Calculated properties

Compound; Space group; Case; Theory; Remark; Result
In₅AlN₆; P3m1; C_N defect (site 6 of 6), site fraction 1/18; GGA-PBEsol; doubtful; energy of substitution 3.19 eV
Mg₂Zn₃S₄Se; R3m; neutral S_Se defect, simulation box of 40 atoms; GGA-PBEsol; -; "average outward displacement of the defect's nearest neighbors -0.086 angstrom; maximum host-atom displacement 0.107 angstrom"
MgPb2O3; P4mm; -; rev-vdW-DF2; -; cell length a 4.008 angstrom
PtPdTe₄; P2₁/c; (010)-oriented surface, 13.5-Å-thick slab; PET-MAD-S 1.6+D3(BJ) (machine-learned potential); -; surface formation energy 0.40 J m⁻²